With HSE06 with spin–orbit coupling, we obtain for the Al₀.₁₈₇₅Ga₀.₈₁₂₅As/AlAs interface, coherently strained to (110)-oriented GaAs an electron barrier from the first layer into the second of -0.036 eV, a hole barrier from the first layer into the second of 0.470 eV, a calculated first layer's gap of 1.534 eV and a calculated second layer's gap of 1.969 eV.

Calculations on Fm-3m Pt(111) on P63mc PbI2(0001) [4H polytype] with r2SCAN+rVV10 yield a shortest distance across of 2.74 Å and an interface dipole of 1.19 eV.

With a dielectric-dependent hybrid with spin–orbit coupling, we obtain for the LaAl₀.₂₅Sc₀.₇₅O₃/NaTaO₃ interface, coherently strained to (001)-oriented LaAl₀.₂₅Sc₀.₇₅O₃ a hole barrier from the first layer into the second of 0.039 eV, a calculated first layer's gap of 6.285 eV and a calculated second layer's gap of 4.070 eV.

With r²SCAN, we obtain for crystalline Ta₃TiN₄ in contact with a-Al₂O₃, with 4.5 O/nm² at the interface (remark: a learned potential made the glass; this method failed its lab check) an effective work function of 4.595 eV.

Calculations on R-3m PdCoO2(01-12) on Pnnm PtGe2(110) with r2SCAN+rVV10 yield a work of separation of 1.41 J/m², a shortest distance across of 1.94 Å and a contact potential of 0.73 eV.

With r2SCAN with HSE06 band edges, we obtain for Co₃Os in contact with a-HfSiO₄ (remark: a learned potential made the glass; doubtful) a hole barrier of 4.307 eV.

Calculations on the W(110)/litharge-structured PbO(001) interface with r2SCAN+rVV10 yield a spacing of 2.77 Å.

Calculations on a VB contact on β-Ga₂O₃(100) with r²SCAN yield an interface energy of 1.10 J/m².